DFT results

Crystal & Symmetry & System & Method & Remark & Result \\
\hline
Mg4Rh2Ag3 & P-3m1 & - & DFT (r2SCAN) & - & enthalpy of formation -0.30 eV/atom \\
BeZnI4 & C2 & S_{I} center, 1 in 24 & SevenNet-0+D3(BJ) (machine-learned potential) & doubtful: it relaxed to a cell whose proportions differ from the given one's by over 8% & substitution energy 1.16 eV \\